DFT results

We ran DFT (r2SCAN) on KNaSnSi$_3$As$_6$ (space group C2/c, No. 15) and found that its density is 3.80 g/cm³, its energy above competing phases is 14 meV/atom and its cohesive energy is 3.34 eV/atom.